First-principles data

Crystal	Theory	Remark	Result
a-InGaZnO4 with interstitial H	HSE06	a learned potential made the glass; the activation energy is too high, to judge by measurements	standard deviation over samples of the barrier to long-range migration out of the deepest site, charge state +1 0.16 eV
H_i defect in amorphous In-Zn oxide, cation ratio In:Zn = 2:1	HSE06 (relaxed in HSE06)	a learned potential made the glass; the activation energy is too high, to judge by measurements	standard deviation over samples of the barrier to long-range migration out of the deepest site, charge state +1 0.20 eV
H_i defect in amorphous Ga-Zn oxide, cation ratio Ga:Zn = 1:2	DD-PBE0	a learned potential made the glass; the activation energy is too high, to judge by measurements	standard deviation over samples of the barrier to long-range migration out of the deepest site, charge state +1 0.14 eV
H_i defect in amorphous Ga-Zn oxide, cation ratio Ga:Zn = 2:1	HSE06	a learned potential made the glass; the activation energy is too high, to judge by measurements	standard deviation over samples of the barrier to long-range migration out of the deepest site, charge state +1 0.11 eV
O vacancy in amorphous In–Zn–O with a cation ratio In:Zn of 1:1	DD-PBE0	a learned potential made the glass; not checked against measurements	standard deviation over samples of the barrier to long-range migration out of the deepest site, charge state +2 0.15 eV
missing oxygen atom in amorphous In-Ga-Zn oxide with In, Ga and Zn in the atomic ratio 4:1:1	HISS	a learned potential made the glass; not checked against measurements	standard deviation over samples of the barrier to long-range migration out of the deepest site, charge state +2 0.30 eV
missing oxygen atom in amorphous In-Ga-Zn oxide with In, Ga and Zn in the atomic ratio 1:2:1	DD-PBE0	a learned potential made the glass; not checked against measurements	standard deviation over samples of the barrier to long-range migration out of the deepest site, charge state +2 0.23 eV
interstitial H in amorphous In-Ga oxide (In:Ga = 3:1)	HSE06 (relaxed in HSE06)	a learned potential made the glass; the activation energy is too high, to judge by measurements	standard deviation over samples of the barrier to long-range migration out of the deepest site, charge state +1 0.17 eV